As4Se3S3, sheet; DFT-PBEsol (remark: doubtful: it includes the strain energy of another functional's geometry); energy of mixing from As2Se3 and As2S3 as such sheets 2.262 meV/atom
ordered As2Se0.5S2.5, nanosheet; MACE-MPA-0 (machine-learned potential); energy of mixing from As2Se3 and As2S3 as such sheets -0.680 meV/atom